Calculated properties

| formula | case | method | remark | result |
|---|---|---|---|---|
| polar orthorhombic (Pca21) HfO2 with Ti on 12.5% of the cation sites | (111) film at 0% biaxial strain, one quasi-random Hf28Ti4O64 cell, single domain, axis 1 the long one and 3 along the polarization as counted from fluorite | PBEsol | not checked against measurements | piezoelectric tensor element e33 -1.79 C/m2; piezoelectric tensor element e31 -2.89 C/m2; piezoelectric tensor element e32 -2.03 C/m2; piezoelectric tensor element e15 -0.52 C/m2; piezoelectric tensor element e24 0.73 C/m2 |
| InGaZnO4 in the R3m structure with 25% Hf occupancy of the Zn positions (dopant density 3.1×10²¹ cm⁻³) | crystal with separate Ga and Zn layers, neutral dopants in a periodic supercell, undoped r2SCAN lattice parameters, without SOC | r²SCAN | not checked against measurements | ε_F − ε_c for the undoped host with a jellium background at matched electron concentration 2.722 eV |
| amorphous Ta2O5 with 4.7 OH per nm² | reaction [C2H3O2]H* + Ru(EtCp)2 → [C2H3O2]Ru(EtCp)* + EtCpH (Ru(EtCp)2 = bis(ethylcyclopentadienyl)ruthenium) at a full inhibitor layer of acetic acid (bound by AcOH + OH* → C2H3O2* + H2O; 3.9 per nm²), 1.27 nm² cell | ωB97M-V//r2SCAN+rVV10 | not checked against measurements; one patch of a glass that a learned potential made; the reference layer relaxed to a lower form; the slab has a lower form | ΔE_TS (vs. separated reactants) 0.79 eV; activation barrier relative to the adsorbed state 1.74 eV; ΔE_rxn (separated reactants → adsorbed products) 0.29 eV; ΔE_rxn (separated reactants → separated products) 0.92 eV |
| adsorbed Si2Cl6 on the distorted bare c-TaN(100) surface | non-dissociative adsorption, θ = 0.65 nm⁻² | r2SCAN+rVV10 | partly dissociated, with a bond stretched by over 18%; the thin slab distorts; the surface is metastable, as it has a lower form | shortest Si-Ta bond length between adsorbate and surface 2.82 angstrom; shortest Cl-Ta bond length between adsorbate and surface 2.50 angstrom; shortest Si-N bond length between adsorbate and surface 1.78 angstrom; largest Si-Cl bond length change upon adsorption 0.488 angstrom; largest Si-Si bond length change, adsorbed minus free molecule 0.409 angstrom |